{"compound": "ordered In0.75Ga0.25As0.5Sb0.5", "space_group": "Pmm2", "method": "r2SCAN", "remark": "without LO-TO splitting", "highest optical phonon frequency at Γ [cm⁻¹]": 227}
{"compound": "Sn2NbVO8F2", "space_group": "Cm", "method": "PET-OMAD-S (machine-learned potential)", "remark": "without LO-TO splitting", "highest optical phonon frequency at Γ [cm⁻¹]": 969}
{"compound": "Ba2Mg2AsSbF2", "space_group": "P4mm", "method": "PBEsol", "remark": "without LO-TO splitting", "highest optical phonon frequency at Γ [cm⁻¹]": 300}
{"compound": "ZrIn6", "space_group": "Fm-3m", "method": "LDA", "remark": "without LO-TO splitting", "highest optical phonon frequency at Γ [cm⁻¹]": 186}
{"compound": "C3H9In", "space_group": "P4_2/n", "system": "4.5 GPa", "method": "rVV10", "remark": "without LO-TO splitting", "highest optical phonon frequency at Γ [cm⁻¹]": 3147}
{"compound": "Hf2ZrSiSe8", "space_group": "P-42m", "method": "PBEsol", "remark": "without LO-TO splitting", "highest optical phonon frequency at Γ [cm⁻¹]": 356}
{"compound": "NaNCO", "space_group": "R3m", "method": "PBEsol", "remark": "without LO-TO splitting", "highest optical phonon frequency at Γ [cm⁻¹]": 2268}
{"compound": "C4H20Al4Cl2P2O6", "space_group": "P-1", "method": "rVV10", "remark": "doubtful: the cell isn't fully relaxed; without LO-TO splitting", "highest optical phonon frequency at Γ [cm⁻¹]": 3533}
{"compound": "Sc3Zn2In", "space_group": "P4/mmm", "method": "PET-OMat-S (machine-learned potential)", "remark": "without LO-TO splitting", "highest optical phonon frequency at Γ [cm⁻¹]": 206}
{"compound": "Pb4PSbBr2", "space_group": "P2/m", "method": "PET-OMat-S (machine-learned potential)", "remark": "without LO-TO splitting", "highest optical phonon frequency at Γ [cm⁻¹]": 189}
{"compound": "SrEu4Mg", "space_group": "P4/mmm", "method": "r2SCAN", "remark": "without LO-TO splitting", "highest optical phonon frequency at Γ [cm⁻¹]": 175}
{"compound": "SrNi2SiGe", "space_group": "I4mm", "method": "HSE06", "remark": "without LO-TO splitting", "highest optical phonon frequency at Γ [cm⁻¹]": 338}